First-principles data

crystal  space group  functional  result
RaMgGeTe₄  I4̄, tetragonal  HSE06+D3  volume per atom 35.4 A^3/atom
Tm₄Ni₂InGe₄ (thulium nickel indium germanide)  C2/m, monoclinic  DFT (PBE)  E_form -0.77 eV atom⁻¹
Li₂Fe₃Ni₉Si₄P₃  P6̄, hexagonal  DFT (r2SCAN)  highest magnetic moment on any atom 2.28 μ_B; saturation magnetic polarisation Js 0.30 T; magnitude of the spin polarisation of the Fermi-level density of states 1 %; magnetic energy difference ΔE = E_other − EFM (lowest-energy other order) 14.6 meV per magnetic atom
Eu₂HgO₄ (europium mercury oxide)  C2/m, monoclinic  DFT (r2SCAN)  theoretical energy gap 0.00 eV
FeV₂Se₄ (iron vanadium selenide)  I4₁md, tetragonal  DFT (r2SCAN)  mass density 5.34 g cm⁻³; formation energy ΔEcp relative to the most competing phases 49 meV per atom; cohesive energy Ec 4.23 eV atom⁻¹
IOF3  P212121  HSE06+D3  theoretical min. direct gap 5.04 eV; mass density 4.18 g cm⁻³; formation energy ΔEcp relative to the most competing phases 4 meV per atom
KFeCl₄ (potassium tetrachloroferrate(III))  P2₁/m, monoclinic  r2SCAN+U+rVV10  highest magnetic moment on any atom 3.90 μ_B; saturation magnetic polarisation Js 0.00 T; magnetic energy difference ΔE = E_other − EFM (lowest-energy other order) -15 meV per magnetic atom
Li₂AgFeO₄ (lithium silver iron oxide)  I4̄m2, tetragonal  r2SCAN+U  K0 124 GPa
BP₃N₆  P1, triclinic  DFT (r2SCAN)  magnetic moment per atom 0.00 Bohr magnetons per atom
CoSiF6  C2/m  r2SCAN+U  mass density 3.54 g cm⁻³; formation energy ΔEcp relative to the most competing phases 11 meV per atom
NaTi2O4  P2/m  r2SCAN+U  highest magnetic moment on any atom 0.64 μ_B; saturation magnetic polarisation Js 0.00 T
Ba₃CaNb₂O₉ (barium calcium niobate)  P3̄m1, trigonal  DFT (r2SCAN)  volume per atom 14.7 A^3/atom
Pu₂RuAg intermetallic  P4/mmm, tetragonal  DFT (PBE)  mass density 13.33 g cm⁻³; formation energy ΔEcp relative to the most competing phases 30 meV per atom; cohesive energy Ec 4.08 eV atom⁻¹; DOS at the Fermi level 2.35 per eV per atom
MnCr₂O₅ (manganese chromium oxide)  C2/c, monoclinic  DFT (r2SCAN)  volume per atom 9.7 A^3/atom
LiAlSi₂O₆  C222, orthorhombic  r2SCAN+rVV10  theoretical energy gap 5.54 eV
NaAg₂ intermetallic  Fd3̄m, cubic  DFT (r2SCAN)  magnetic moment per atom 0.00 Bohr magnetons per atom
Zn₃V₄(PO₄)₆  P1̄, triclinic  r2SCAN+U  highest magnetic moment on any atom 1.51 μ_B; saturation magnetic polarisation Js 0.00 T; magnetic energy difference ΔE = E_other − EFM (lowest-energy other order) -10 meV per magnetic atom
AgO (silver(I,III) oxide)  P2₁/c, monoclinic  DFT (r2SCAN)  ε_elec from r2SCAN 19.64
CsLiCd3S4  R3m  hybrid DFT (HSE06)  magnetic moment per atom 0.00 Bohr magnetons per atom
Co₃Rh₃Ga₂B (cobalt rhodium gallium boride)  P6̄2m, hexagonal  DFT (r2SCAN)  magnetic moment per atom 0.61 Bohr magnetons per atom
Rb₂CoFeO₄ (rubidium cobalt iron oxide)  Pc, monoclinic  r2SCAN+U  magnetic moment per atom 0.12 Bohr magnetons per atom
LuPt₂Cu intermetallic  Fm3̄m, cubic  DFT (PBE)  volume per atom 17.0 A^3/atom
NiMn(BO₃)₂  R3̄, rhombohedral  r2SCAN+U  highest magnetic moment on any atom 2.60 μ_B; saturation magnetic polarisation Js 0.14 T; magnetic energy difference ΔE = E_other − EFM (lowest-energy other order) -3 meV per magnetic atom
ScPdAs (scandium palladium arsenide)  F4̄3m, cubic  r2SCAN+rVV10  E_form -1.14 eV atom⁻¹
LiMgMnTe₃ (lithium magnesium manganese telluride)  Cm, monoclinic  DFT (r2SCAN)  magnetic moment per atom 0.67 Bohr magnetons per atom
RbOH (rubidium hydroxide)  P2₁/m, monoclinic  DFT (r2SCAN)  volume per atom 16.8 A^3/atom
Ba2SeI2  Pnma  DFT (r2SCAN)  magnetic moment per atom 0.00 Bohr magnetons per atom
K₃TeBr  R3̄, rhombohedral  DFT (r2SCAN)  magnetic moment per atom 0.00 Bohr magnetons per atom
Na₂Hg₂S₃ (sodium mercury sulfide)  I2₁3, cubic  r2SCAN+rVV10  E_form -0.57 eV atom⁻¹
LiMgIrSb (lithium magnesium iridium antimonide)  F4̄3m, cubic  DFT (r2SCAN)  mass density 8.89 g cm⁻³; formation energy ΔEcp relative to the most competing phases 74 meV per atom; cohesive energy Ec 3.73 eV atom⁻¹; DOS at the Fermi level 0.33 per eV per atom
Mg₂MnNCl₃  P3m1, trigonal  DFT (r2SCAN)  mass density 2.86 g cm⁻³; formation energy ΔEcp relative to the most competing phases 102 meV per atom; cohesive energy Ec 3.73 eV atom⁻¹
LiCo₂Mn₃O₈ (lithium cobalt manganese oxide)  Cm, monoclinic  DFT (r2SCAN)  E_form -1.84 eV atom⁻¹